According to HSE06 + spin-orbit coupling, holes in BiInSe2 (C2/m) has a S at carrier concentration 1e+18 cm⁻³ and T = 900 K of 27 μV/K, a S at carrier concentration 1e+19 cm⁻³ and T = 900 K of 29 μV/K, a S at carrier concentration 1e+20 cm⁻³ and T = 900 K of 46 μV/K and a S at carrier concentration 1e+21 cm⁻³ and T = 900 K of 21 μV/K.
At the r²SCAN level, Ruddlesden–Popper BaLa2In2O7 shows a vib. free energy (50 K) of 49 meV atom⁻¹, a vib. free energy (100 K) of 46 meV atom⁻¹, a vib. free energy (200 K) of 32 meV atom⁻¹, a vib. free energy (298 K) of 9 meV atom⁻¹, a vib. free energy (600 K) of -100 meV atom⁻¹ and a vib. free energy (1000 K) of -303 meV atom⁻¹.
According to r²SCAN+rVV10, Pt1 S8 Sn3 (R-3m) (600 K) has a phonon thermal conductivity in the a direction inside one 100 nm grain of 6.1 W/(m K), a lattice thermal conductivity along the b axis within a single 100 nm grain of 6.1 W/(m K) and an intragranular κ_lat along the c axis (grain size 100 nm) of 0.62 W/(m K).
At the r²SCAN+U level, Ni1 O10 P2 Ti2 (P2_1/c) (remark: without LO-TO splitting) shows a highest Γ-point phonon frequency of 1146 cm^-1.
At the r²SCAN level, ordered GaAs0.25P0.75 (P-43m) shows an orientation-averaged linear CTE (100 K) of 1.8 ×10⁻⁶ K⁻¹, an orientation-averaged linear CTE (200 K) of 4.6 ×10⁻⁶ K⁻¹, an orientation-averaged linear CTE (300 K) of 5.6 ×10⁻⁶ K⁻¹, an orientation-averaged linear CTE (400 K) of 6.1 ×10⁻⁶ K⁻¹, an orientation-averaged linear CTE (500 K) of 6.3 ×10⁻⁶ K⁻¹ and an orientation-averaged linear CTE (700 K) of 6.5 ×10⁻⁶ K⁻¹.
According to r²SCAN, Ba2 Cr1 O6 Pd1 (P-3m1) (remark: has imaginary modes; may be too low, without LO-TO splitting) has a maximum phonon frequency of 661 cm^-1.
At the r²SCAN+rVV10 level, Ba1 In2 P2 (P2_1/m) (300 K) shows a median velocity of phonons carrying heat along the best-conducting direction of 1.3 km s⁻¹ and a median lifetime of heat-carrying phonons along the direction of highest thermal conductivity of 17 ps.
According to r²SCAN, Ba1 La2 O7 W1 (P2_1/c) has a maximum phonon frequency of 791 cm^-1, an average phonon frequency ⟨ω⟩ of 303 cm^-1, a Debye temperature from the mean phonon frequency of 581 K, a widest gap in the phonon density of states of 79 cm^-1, an energy of zero-point lattice vibrations of 56.3 meV atom⁻¹ and a constant-volume specific heat (Cv, 298 K) of 0.314 J g⁻¹ K⁻¹.
At the r²SCAN + spin-orbit coupling level, p-type conduction in Nb1 O4 Sb1 (Pnna) shows a S at carrier concentration 1e+18 cm⁻³ and T = 600 K of 747 μV/K, a S at carrier concentration 1e+19 cm⁻³ and T = 600 K of 548 μV/K, a S at carrier concentration 1e+20 cm⁻³ and T = 600 K of 350 μV/K and a S at carrier concentration 1e+21 cm⁻³ and T = 600 K of 152 μV/K.
At the r²SCAN+rVV10 level, Cl2 Cs1 O3 Se1 Y1 (P2_1/c) shows a mean Cs on-site force constant of 28 N/m, a mean Y on-site force constant of 213 N/m, a mean Se on-site force constant of 564 N/m, a mean Cl on-site force constant of 50 N/m and a mean O on-site force constant of 240 N/m.
At the r²SCAN level, CaGa4O7 (Pmn21) shows a mean Ca on-site force constant of 83 N/m, a mean Ga on-site force constant of 389 N/m and a mean O on-site force constant of 254 N/m.
At the HSE06 + spin-orbit coupling level, p-type conduction in Ba3 S5 Si1 (I4/mcm) shows a peak relaxation-time-normalized power factor at 300 K with S at least 100 μV K⁻¹ in absolute value of 8.8 ×10¹⁰ W/(m K² s).
According to r²SCAN, K3BaCu7S6 (C2/m) has a one-dimensional rms displacement of K atoms at 298 K of 0.133 Å, a one-dimensional rms displacement of Ba atoms at 298 K of 0.118 Å, a one-dimensional rms displacement of Cu atoms at 298 K of 0.127 Å and a one-dimensional rms displacement of S atoms at 298 K of 0.107 Å.
According to r²SCAN, Cd1 F6 Sn1 (R-3) has a band center of the strongest IR absorption of 551 cm^-1, an intensity of the strongest infrared line of 674 km/mol, a total infrared intensity of 1715 km/mol and a highest LO frequency of the IR-active modes of 628 cm^-1.
At the r²SCAN level, B1 H1 K1 O9 P2 Sc1 (P-1) shows a mean K on-site force constant of 34 N/m, a mean Sc on-site force constant of 277 N/m, a mean H on-site force constant of 283 N/m, a mean B on-site force constant of 511 N/m, a mean P on-site force constant of 1040 N/m and a mean O on-site force constant of 394 N/m.
At the r²SCAN + spin-orbit coupling level, Cu2C3N3H3I2 (Cmc2_1) (remark: The undoped crystal's own electrons and holes change the coefficient by 10 μV/K or more up to 10¹⁹ per cm³ at 900 K, and the second set's often at heavier doping and lower temperature too. Those values hang on the gap, and on giving electrons and holes the same relaxation time. r2SCAN usually makes a gap too narrow. HSE06 gives these bands a gap of 2.00 eV) shows an intrinsic conductivity per unit relaxation time (σ/τ) at T = 600 K of 0.00045 ×10¹⁸ per Ω m s and an intrinsic conductivity per unit relaxation time (σ/τ) at T = 900 K of 0.019 ×10¹⁸ per Ω m s.